r2SCAN+rVV10 predicts that a free-standing (001) film of 6 cation layers cut from polar orthorhombic (Pca21) Hf0.5Zr0.5O2 (polar axis c, Hf and Zr in alternate planes, 1×2 cell, with 2 × (OH⁻ added on the positive face and H⁺ added on the negative face), doped with 1 Ta for Hf and 1 N for O per 53 Å² cell, dopants in the outermost cation layer at the polarization's negative face) (remark: not checked against measurements) has a mean change on doping in the bond vectors of cation layer 1 (counted from the polarization's positive face) of 0.00 Å, a mean change on doping in the bond vectors of cation layer 2 (counted from the polarization's positive face) of 0.00 Å, a mean change on doping in the bond vectors of cation layer 3 (counted from the polarization's positive face) of 0.01 Å, a mean change on doping in the bond vectors of cation layer 4 (counted from the polarization's positive face) of 0.02 Å, a mean change on doping in the bond vectors of cation layer 5 (counted from the polarization's positive face) of 0.10 Å and a mean change on doping in the bond vectors of cation layer 6 (counted from the polarization's positive face) of 0.15 Å. HSE06 ΔSCF predicts that an added N atom (bonded to 1 O at 1.43 Å, 1 Si at 1.83 Å and 2 In at 2.12 to 2.13 Å; 1.9 Å into the amorphous InGaZnO4 from the interface) at an O vacancy with 2 N in place of 2 O beside it (charge +2; 1.1 Å into the amorphous InGaZnO4 from the interface) in a stack of amorphous SiO2 on amorphous InGaZnO4 (remark: atoms' shifts narrowly missed their lab check; one small model of the interface; includes a wider rearrangement of the stack; an unsure alignment) has a core-level N 1s binding energy (from the valence band maximum of amorphous InGaZnO4, calibrated to one measured line) of 396.64 eV. ωB97M-V/C-PCM//B3LYP-D4 predicts that the aqueous reaction HOCl + SiH(OH)(GeH3)2 → HCl + SiH(OH)(GeH3)(OGeH3) (undissociated molecules at 1 mol/L in pure water, no explicit solvent) (remark: checked against only a few measurements) has a Gibbs energy of reaction at 25 °C of -370.2 kJ/mol. LDA on r2SCAN+rVV10 geometries gives a wurtzite-type Al0.67Sc0.33N(0001) capacitor with Ti-terminated TiN(111) electrodes at zero bias (8 cation planes thick, ordered alloy with zigzag chains of the rarer cation, rock-salt TiN strained to fit the film, abrupt single-domain model, with Ru in place of the metal of the electrode's first plane at its top interface, at the bottom electrode) (remark: the same calculation in r2SCAN+rVV10 missed its lab check; the electrode is strained by up to 5.6%; an electrode reconstructed; includes any change in the interface's bonding) a change in the electron barrier on polarization switching (pointing away from the electrode minus toward it) of -0.85 eV.